Calculated properties

Compound & Space group & System & Functional & Remark & Result \\
\hline
Ni3B & Pnma & (021) surface, no spin & r2SCAN & - & WF 4.97 eV \\
KGd$_2$CuS$_4$ & Cmcm, No. 63 & - & r2SCAN & - & K$_0$ 56 GPa \\
YAl$_7$N$_8$ & Cm, No. 8 & Be$_\text{Al}$ defect & the study of a defect (r2SCAN, against HSE06's band edges) & - & E$_f$(defect) at E$_F$ = (E$_V$ + E$_C$)/2 for the most favorable chemical potentials 1.17 eV \\
CoAl$_7$W$_8$O$_{32}$ & Cm, No. 8 & - & r2SCAN+U & - & net magnetic moment μ 0.00 μB/atom \\
AgCrS2 & R3m & - & r2SCAN & - & net magnetization 0.00 T; E(lowest non-FM order) − E(FM) -3 meV per magnetic atom \\
Ca$_2$Zn$_2$Te & R$\bar{3}$m, No. 166 & without spin polarization & r2SCAN & - & V/N 25.8 Å³/atom \\
Mg₂MnWO₆ & P1̄, no. 2 & - & HSE06 & - & theoretical E$_{gap}$ 3.01 eV \\
Zr$_6$In$_2$N & Fm$\bar{3}$m, No. 225 & H$_\text{i}$ defect & r2SCAN & with a doubt in its output & E$_b$ of one added H atom 1.30 eV \\
ThTiO$_4$ & I4$_1$/a, No. 88 & (110) surface plane & r2SCAN+rVV10 & - & surface energy per unit area 1.49 J/m² \\
Cu$_2$HgGeTeSe$_3$ & Cm, No. 8 & (010) surface plane & the study of adsorption in HSE06 (starting from r2SCAN's structures) & at this coverage & HSE06 adsorption energy of H 0.71 eV \\
Tb3Cu20Sb11 & F-43m & - & r2SCAN & - & V/N 17.6 Å³/atom \\
Sc$_2$InSe$_4$ & C2/m, No. 12 & - & r2SCAN+rVV10 & - & K$_0$ 45 GPa \\